{"formula": "LiTl2SbCl6", "sg": "C2/m", "case": "Ge substituting for Sb, 1 in 4", "xc": "GGA-PBEsol", "calculated maximum bandgap in the neighbourhood of the Fermi energy [eV]": 2.087, "calculated HOMO-LUMO gap [eV]": 0.109}